DFT results

crystal, case, theory, remark, "log10 γ (reaction probability per gas-phase collision with the surface, no blocking by the layer, 300 °C)"
the reaction Ni(iPr-dad)2* → Ni(CH3CH(CH3)NCHCHNC(CH3)CH3)(iPr-dad)* + H* on Al/Ni-terminated NiAl(110) precovered with 0.6 iPr-dad per nm², "1.64 nm² cell, iPr-dad: 1,4-diisopropyl-1,4-diazabutadiene", harmonic transition-state theory on r2SCAN+rVV10//rev-vdW-DF2, "the same calculation in rev-vdW-DF2 missed its lab check on clean surfaces' barriers; any barrier to entering the layer is left out; may be too fast, as any rise to the separated fragments isn't counted", -0.1
the reaction HCOOH* → CHOH* + O* on Mo(110) precovered with 2.7 N(CH3)2 per nm², 1.12 nm² cell, harmonic transition-state theory on RPBE//rev-vdW-DF2, "the barrier may be too high, as the path starts above the reactants' lowest state; any barrier to entering the layer is left out", -2.3